| Crystal | Space group | Case | Functional | Remark | Result |
|---|---|---|---|---|---|
| PbGeC2 | No. 115 | ε_[110] = -1%, uniaxial | PBE+D3 | - | strain energy 0.810 meV/atom; uniaxial stress (+ tensile, − compressive) -1.709 GPa |
| layered hexagonal AlN | No. 194 | under biaxial strain of +1.5% in the (10-10) plane | SevenNet-l3i5 (machine-learned potential) | - | strain energy 3.561 meV/atom; mean biaxial stress (tension positive) 3.788 GPa |
| HfSnGe4Si2O16 | C2/m | +1.5% shear strain between [001] and [010] | PET-OMAD-S+D3(BJ) (machine-learned potential) | - | strain energy 0.895 meV/atom; shearing stress (τ) 1.955 GPa |
| ordered Si0.5Ge0.5 | No. 160 | under biaxial strain of -1% in the (11-20) plane | Tersoff (force field) | - | strain energy 2.535 meV/atom; mean biaxial stress (tension positive) -1.948 GPa |
| InGaAsSb | Cm | +2% biaxial strain in the (010) plane | GGA-PBE | - | strain energy 6.899 meV/atom; mean biaxial stress (tension positive) 1.859 GPa |
| CsP4F13 | No. 82 | ε_[001] = -1.5%, uniaxial | SevenNet-l3i5 (machine-learned potential) | - | strain energy 0.164 meV/atom; uniaxial stress (+ tensile, − compressive) -0.186 GPa |
| Co2PtNi2 | No. 160 | under biaxial strain of +3.6% in the (11-20) plane | EAM (force field) | - | strain energy 26.16 meV/atom; mean biaxial stress (tension positive) 9.565 GPa |
| ordered PbS0.6Se0.4 | No. 166 | under biaxial strain of +1.5% in the (0001) plane | RPBE | - | strain energy 2.941 meV/atom; mean biaxial stress (tension positive) 1.076 GPa |
| Ni3GeSi2 | No. 6 | ε_[001] = -2%, uniaxial | GGA-PBEsol | doubtful: the k-mesh, or the interpolation on it, may be too coarse | strain energy 0.973 meV/atom; uniaxial stress (+ tensile, − compressive) 0.225 GPa |
| SiC | No. 156 | strained +3.38% in shear between [0001] and [1-100] | GFN1-xTB (tight binding) | - | strain energy 4.672 meV/atom; shearing stress (τ) 3.924 GPa |
| WReSe4 | - | two-dimensional crystal, both in-plane lattice constants changed by +1.2% | PET-OMAD-S (machine-learned potential) | - | strain energy 3.970 meV/atom; mean in-plane stress (σxx + σyy)/2 (negative in compression) 1.646 N/m |
| M'-YTaO4 | - | [010] axis strained by +2%, remaining dimensions unchanged | PET-OMat-S (machine-learned potential) | - | strain energy 1.987 meV/atom; uniaxial stress (+ tensile, − compressive) 2.379 GPa |
| Ba2CaAs2 | Cmc21 | +3.6% biaxial strain in the (001) plane | optB86b-vdW | doubtful: it includes the strain energy of another functional's geometry | strain energy 5.653 meV/atom |
| A15 Nb3Pt | - | ε_[110] = +2%, uniaxial | PET-OMat-S (machine-learned potential) | - | strain energy 4.375 meV/atom; uniaxial stress (+ tensile, − compressive) 3.947 GPa |
| Ti4CdAlC2 | No. 187 | under biaxial strain of +1.6% in the (10-10) plane | PET-OMAD-S (machine-learned potential) | - | strain energy 5.470 meV/atom; mean biaxial stress (tension positive) 3.802 GPa |
| ordered Cd0.75Zn0.25Te0.5Se0.5 | No. 35 | ε_[010] = +1.5%, uniaxial | Stillinger-Weber (force field) | - | strain energy 1.333 meV/atom; uniaxial stress (+ tensile, − compressive) 0.959 GPa |
| MoRu3 | No. 194 | under biaxial strain of +1.5% in the (0001) plane | r²SCAN | doubtful | strain energy 12.04 meV/atom |
| ZnTe | No. 216 | under biaxial strain of -2% in the (110) plane | SevenNet-l3i5 (machine-learned potential) | - | strain energy 6.354 meV/atom; mean biaxial stress (tension positive) -1.742 GPa |
| Cd3SSeTe | No. 156 | under biaxial strain of -1.5% in the (0001) plane | PET-OMat-S (machine-learned potential) | - | strain energy 3.191 meV/atom; mean biaxial stress (tension positive) -1.143 GPa |
| LaLuAl2O6 | No. 155 | under biaxial strain of +1.2% in the (0001) plane | MACE-MPA-0 (machine-learned potential) | - | strain energy 4.325 meV/atom; mean biaxial stress (tension positive) 5.334 GPa |
| ordered Al0.5Ga1.5O3 | No. 146 | under biaxial strain of -1.5% in the (0001) plane | PET-OMat-S (machine-learned potential) | - | strain energy 6.350 meV/atom; mean biaxial stress (tension positive) -6.972 GPa |
| ordered CdS0.875Se0.125 | No. 156 | ε_[1-100] = +3%, uniaxial | Stillinger-Weber (force field) | - | strain energy 6.946 meV/atom; uniaxial stress (+ tensile, − compressive) 2.941 GPa |
| CuCo2O4 | No. 227 | under biaxial strain of +0.8% in the (001) plane | PET-OMat-S (machine-learned potential) | - | strain energy 0.635 meV/atom; mean biaxial stress (tension positive) 1.359 GPa |
| β-Sn3N4 | No. 176 | under biaxial strain of -3% in the (0001) plane | SCAN | - | strain energy 22.39 meV/atom; mean biaxial stress (tension positive) -6.999 GPa |